Simulation summary

formula & case & method & remark & initial-state ΔBE(O 1s) vs. the O mean in the defect-free film [eV] & initial-state O 1s core-level binding energy shift relative to the same atom in the defect-free structure [eV] \\
\hline
amorphous InGaZnO4 (cooled at 270 K/ps) & O atom (bonded to 1 In and 3 Zn; 3.04 Å from the defect) at interstitial H (charge +1; as a hydroxyl; nearest metals Ga at 2.4 Å, Zn at 2.4 Å, Zn at 2.6 Å, Zn at 2.9 Å and Zn at 3.2 Å) & r2SCAN & not checked against measurements; a learned potential made the glass; without the cell's charged background, about 0.2 eV higher per unit of positive charge; with the core hole its sign may differ & 0.11 & 0.03 \\